compound  space group  system  functional  remark  result
B diffusion from a deeper to a shallower site at Al/Co-terminated CoAl(110)  -  1.5 B atoms/nm², from its most stable site up to 2.15 Å deep to that on the surface  RPBE on rescaled rev-vdW-DF2 geometries  not checked against measurements; run without spin, though it may be magnetic; a host atom moved far off its site  overall electronic energy barrier (w/o ZPVE) 0.92 eV
Al  Fm-3m, cubic  random substitution of aluminum by gallium, 5.8 per 100 lattice sites  GGA-PBEsol  -  atomic RMSD from ideal lattice sites 0.01 Å; max. principal strain vs. ideal crystal of equal volume, any cell, ±2 % points 0.2 %
Bi_1 on clean TiC(100)  -  -  rev-vdW-DF2  the same calculation in r2SCAN+rVV10 missed its lab check on metal adatoms  ΔE_ads from the free atom (negative = exothermic) -2.552 eV
amorphous Ga-Zn oxide (Ga:Zn = 1:5)  -  H atom (of a hydroxyl; nearest O at 0.971 and 2.17 Å; its O has Ga at 1.87 Å (which has 4 O), Zn at 2.16 Å (5 O)) at interstitial H (charge -1; as a hydroxyl; nearest metals Ga at 2.3 Å, Zn at 2.6 Å, Zn at 2.7 Å, Ga at 2.7 Å and Ga at 3.4 Å)  LAK on r²SCAN geometries  such values missed their lab check, which had only other elements; a learned potential made the glass; metals trap two of the electrons, and in HSE06 such forms are almost never as stable as charge +1  ²H NMR quadrupolar coupling parameter C_Q 0.283 MHz; η_Q 0.05
Mo impurity at the Sigma 3 (111) symmetric tilt boundary about [1-10] in bcc W  -  one solute atom per 0.70 nm²  r²SCAN  only its sign was checked against measurements  solute-induced change in the work of separation per solute atom in the Rice-Wang model, lowest-energy site on either fracture surface (negative = embrittling) -0.31 eV; W_sep(segregated) − W_sep(clean), solute at the lowest-energy site on either fracture surface -0.07 J m-2
reaction Ni(EtCp)* → Ni* + (EtCp)* on Ni/Si-terminated NiSi(010) (axes b < a < c)  -  -  r²SCAN+rVV10//rev-vdW-DF2  this method puts whole depositions too far uphill  reaction energy for separately adsorbed reactants and products -0.34 eV
clean monoclinic HfO2(-111) surface  -  F atom (in F4W; bonded to W; F-W 1.84 Å) of the adsorbed product of the step WF5* → WF4* + F* (earlier: WF6 dissociates at its bond to F), coverage 0.76 per nm²  r²SCAN+rVV10  the product may have lower forms  vertical position with respect to the top non-H surface atom prior to adsorption 1.9 Å
amorphous form of Ga2O3  -  Ga atom (neighbours O at 1.83, 1.86 and 1.87 Å; H at 1.63 Å; nearest metal Ga at 3.09 Å; 1.63 Å from the defect) at interstitial H (charge -1; as H on metal; nearest metals Ga at 1.6 Å, Ga at 1.8 Å, Ga at 3.3 Å, Ga at 3.3 Å and Ga at 3.4 Å)  r²SCAN  such values missed their lab check; a learned potential made the glass; usually not the lowest form at this charge  C_Q (e²qQ/h) of ⁷¹Ga 14.5 MHz; η_Q 0.42
the product complex of the gas-phase ligand exchange GaH(CH3)2 + AlH3 → GaH2(CH3) + AlH2(CH3)  -  singlet  ωB97M-V//ωB97X-D3(BJ)  not checked against measurements  enthalpy at 298 K with respect to the infinitely separated reactants -133.1 kJ mol⁻¹
non-crystalline Ga-Zn oxide of metal composition Ga:Zn = 2:1  -  O atom (bonded to 3 Ga and 1 Zn; to 2 Ga and 1 Zn without the defect; 3.96 Å from the defect) at interstitial H (charge +1; as a hydroxyl; nearest metals Zn at 2.4 Å, Ga at 2.4 Å, Ga at 2.6 Å, Zn at 2.6 Å and Ga at 2.8 Å)  r²SCAN  such values missed their lab check; a learned potential made the glass; includes a lasting rearrangement of the glass  ¹⁷O C_Q -2.60 MHz; η_Q 0.78
clean Co(0001) surface  -  Al atom (bonded to 2 C, and to 3 Co of the surface) of intact adsorbed AlEt3, coverage 1.19 per nm²  r²SCAN+rVV10  partly dissociated, with a bond stretched by over 18%; at best metastable, as a reacted form is lower  min. Al-C bond distance 1.98 Å; d_max(Al–C) 2.03 Å; shortest Al(adsorbate)–Co(surface) bond length 2.45 Å; d_max(Al–Co) to the surface 2.52 Å; vertical position with respect to the top non-H surface atom prior to adsorption 2.1 Å
β-Si3N4(0001) with 6.0 F and 6.0 NH per nm²  -  etch step (*N)2(*NH)SiF + Cl(g) → (*N)2SiClF + *NH• (Cl• breaking the Si-N back bond (to *NH), from the Si side), 1.50 nm² cell  HSE06-D3(BJ)//r²SCAN+rVV10  this method missed its lab check on barriers; a higher saddle may lie on the way; a lower path may exist; any barrier to the etchant's arrival is left out; semilocal DFT tends to lower or remove radicals' barriers; the saddle covers only a later part of the step; the saddle may be that of another motion; without the halogen atom's spin-orbit coupling  transition state energy with respect to the separated reactants 4.06 eV
ordered In0.125Al0.875N  Cm, monoclinic  Se-for-N substitution, an ordered alloy, on the 2a site with 4 Al neighbours at a mean 1.94 Å  HSE  -  Se–Al nearest-neighbour bond length for charge +1 2.33 Å; selenium displacement from the lattice site in the +1 charge state 0.12 Å
a-In–Ga–Zn–O with cation ratio In:Ga:Zn = 1:2:1  -  In atom (bonded to 6 O at 2.05 to 2.38 Å), defect-free, quenched sample 8  HSE06 on r²SCAN geometries  such values missed their lab check, which had only other elements; a learned potential made the glass; the sign means little, as η is near 1  C_Q(¹¹⁵In) 203 MHz
second transition state in the aqueous oxidation of the Si-Si bond of Si(OH)2-Si on an edge of a ten-atom cage cut from silicon and capped with H, as on a (100) face (a cluster model of silicon) by H2O2 with HCl  -  3 further explicit waters, etchant at 1 mol/L, its parts already together, multistep oxidation; at this point: H transfer  B3LYP-D4/C-PCM  -  Si-Si bond distance (bond to the leaving group) 2.350 Å; absolute value of the imaginary frequency 306 cm⁻¹
zinc-blende SiGe  F-43m  Zn on Si's site, an ordered alloy, charge 0, spin 1, about C3v symmetry, nucleus: Zn with 4 Ge at 2.37 to 2.46 Å, part of the defect, 2.46 Å from the atom with the most spin  DD-PBE0 on HSE06 geometries  probably depends on the cell's size; rough, as it's sensitive to the k-mesh  C_Q(⁶⁷Zn) -17.7 MHz